Computed values

Q: What does r²SCAN give for In2HgTe2 [P2_1/m, monoclinic]?
A: The elastic Debye temperature is 100.6 K.

Task: estimate the HSE03 result for Ir2ZnAl [P4/mmm, tetragonal].
Answer: elastic Debye temperature 406.9 K

Q: What does WC give for LaGaAl [P-6m2, hexagonal]?
A: The elastic Debye temperature is 345.4 K.

Q: What does PBEsol give for Rb2HfF4Cl2 [C2/m]?
A: The elastic Debye temperature is 168.4 K.

Task: estimate the LDA result for Mo2WAl [P4/mmm, tetragonal].
Answer: elastic Debye temperature 353.8 K

Task: estimate the MACE-MPA-0 (machine-learned potential) result for Pb3GeO8 [R-3].
Answer: elastic Debye temperature 382.4 K

Q: What does rigid-ion Morse (force field) give for Zn8Sn3GeO16 [Cm, monoclinic]?
A: The elastic Debye temperature is 415.8 K.

Task: estimate the PBEsol result for HgZn7S4Se4 [P3m1, trigonal].
Answer: elastic Debye temperature 274.6 K

Q: What does PBEsol give for VHf2WC4 [Pmmm, orthorhombic]?
A: The elastic Debye temperature is 601.8 K.

Q: What does PBEsol give for LiCaP [P-62m, hexagonal]?
A: The elastic Debye temperature is 536.7 K.

Q: What does PBEsol give for Co2FePb [Fm-3m, cubic]?
A: The elastic Debye temperature is 241.6 K.

Q: What does PBEsol give for Na2CdThTe4 [P2/m]?
A: The elastic Debye temperature is 152.7 K.

Task: estimate the PBEsol result for BaS3 [Cmcm, orthorhombic].
Answer: elastic Debye temperature 185.2 K

Q: What does PBEsol give for CsRbLi4F6 [Cmmm, orthorhombic]?
A: The elastic Debye temperature is 325.4 K.

Task: estimate the PBEsol result for VMo [P4/nmm, tetragonal].
Answer: elastic Debye temperature 445.7 K

Task: estimate the SevenNet-l3i5 (machine-learned potential) result for K2SnHfTe4 [P2/m, monoclinic].
Answer: elastic Debye temperature 149.3 K

Q: What does PBEsol give for IrRh5Ni3 [P31m, trigonal]?
A: The elastic Debye temperature is 482.6 K.

Task: estimate the Stillinger-Weber (force field) result for Cd3HgS3Te [Cm, monoclinic].
Answer: elastic Debye temperature 251.3 K

Q: What does PBEsol give for Sr2PtAu [P4/mmm, tetragonal]?
A: The elastic Debye temperature is 181.0 K.

Q: What does PBEsol give for YLuPSbO8 [I-4m2, tetragonal]?
A: The elastic Debye temperature is 424.8 K.

Q: What does PBEsol give for Pb3Hf2TiO9 [P3m1]?
A: The elastic Debye temperature is 286.9 K.

Task: estimate the PBEsol result for MoRu2Cu [I4/mmm, tetragonal].
Answer: elastic Debye temperature 414.0 K

Q: What does PBEsol give for ordered Ba0.5Ca0.5O [P6_3/mmc, hexagonal]?
A: The elastic Debye temperature is 396.9 K.

Task: estimate the PBEsol result for InAl3P3Sb [Amm2, orthorhombic].
Answer: elastic Debye temperature 355.5 K

Task: estimate the HSE12s result for Mo3In [P4/mmm, tetragonal].
Answer: elastic Debye temperature 393.6 K

Q: What does PBEsol give for TaWZr2C4 [P2/m]?
A: The elastic Debye temperature is 645.4 K.

Task: estimate the PBEsol result for In3Ga2Al2As7 [I-4m2].
Answer: elastic Debye temperature 292.6 K

Q: What does SevenNet-0 (machine-learned potential) give for CrGaNb2O8 [C2/m]?
A: The elastic Debye temperature is 388.7 K.

Task: estimate the PBEsol result for CGe9Si2 [P3m1, trigonal].
Answer: elastic Debye temperature 388.3 K

Q: What does PBEsol give for Cu3TaS3Se [R3m, rhombohedral]?
A: The elastic Debye temperature is 268.9 K.

Task: estimate the SevenNet-l3i5 (machine-learned potential) result for Ba2SnPbO6 [Fm-3m, cubic].
Answer: elastic Debye temperature 416.6 K

Q: What does PBEsol give for PtSnSe [Pca2_1, orthorhombic]?
A: The elastic Debye temperature is 288.4 K.